Calculated properties

La2PtPd2 (space group Immm), (001) surface, 8.0 Å film | HSE12s+SOC | calculated band-gap energy 0.00 eV
(10-11)-oriented La6AuAg2 surface (space group P-3m1), thickness t = 8.5 Å | HSE | calculated band-gap energy 0.00 eV
(100)-oriented La3Fe2N3P2 surface (space group I4/mmm), thickness t = 3.8 Å | HISS | calculated band-gap energy 0.00 eV
(010)-oriented Ca3Pd2Sn3 surface (space group C2/m), thickness t = 6.9 Å | HSE | calculated band-gap energy 0.00 eV
SrCu3Ge2 (space group C2/m), (110) surface, 7.8 Å film | WC | calculated band-gap energy 0.00 eV
NiCu2Sn4 (space group C2/m), (001) surface, 10.3 Å film | HSEsol | calculated band-gap energy 0.00 eV
(010)-oriented CsCl2 surface (space group C2/m), thickness t = 9.4 Å | HSE03 | calculated band-gap energy 2.70 eV
Zr5AlPb2 (space group I4/mcm) | HSEsol | calculated band-gap energy 0.00 eV
Ti3Ni4Bi4 (space group I-42m) | GGA-PBEsol | calculated band-gap energy 0.44 eV
AuCoO2 (space group R-3m) | HISS | calculated band-gap energy 1.84 eV
Y6AlSb2 (space group P-62m), (10-10) surface, 14.1 Å film | HSE | calculated band-gap energy 0.00 eV
V2IrC, (11-20) thin film, ~7 Å thick, indexed on the ordered crystal's axes | vdW-DF3-opt2 | calculated band-gap energy 0.00 eV
(010)-oriented ScTa2Ru surface (space group Immm), thickness t = 6.7 Å | HISS | calculated band-gap energy 0.00 eV
(010)-oriented Zr2CoNi surface (space group P21/m), thickness t = 4.0 Å | HISS | calculated band-gap energy 0.00 eV
Ag4SnSe5, (001) thin film, ca. 8 Å thick, outermost tin exchanged for lead | r²SCAN | calculated band-gap energy 0.00 eV
(11-20)-oriented KZnP surface (space group P63/mmc), thickness t = 8.1 Å | HSE | calculated band-gap energy 2.05 eV
(010)-oriented SrZrSe3 surface (space group Pnma), thickness t = 3.9 Å | HSE | calculated band-gap energy 2.50 eV
RhAuCuZn (space group F-43m) | HSE | calculated band-gap energy 0.00 eV
Ca2CrN3 (space group P-1), (100) surface, 9.4 Å film | HISS | calculated band-gap energy 2.38 eV
Bi2Te3-type In2Te3, two-dimensional crystal, 2 layers thick | r²SCAN | calculated band-gap energy 0.00 eV; vs experimental value: bulk In2Te3 (α, F-43m): band gap 1.1 eV (298 K)
(100)-oriented Ba2MgS2I2 surface (space group I4/mmm), thickness t = 7.4 Å | GGA-PBEsol | calculated band-gap energy 1.65 eV
Pb3Sn2SeTe4 (space group I4/mmm), (100) surface, 8.9 Å film | HISS | calculated band-gap energy 1.01 eV
NaMnSi2O6 (space group C2/c) | HISS | calculated band-gap energy 4.07 eV
(11-20)-oriented ordered Rb2Se0.5Te0.5 surface (space group R-3m), thickness t = 11.6 Å | GGA-PBEsol | calculated band-gap energy 1.64 eV